DFT results

When trigonal Nb2 Se3 (space group P3m1) is calculated with r²SCAN+rVV10, the states at the Fermi level per eV per atom of its element (Nb 4d) is 0.94 and the states at the Fermi level per eV per atom of its element (Se 4p) is 0.12.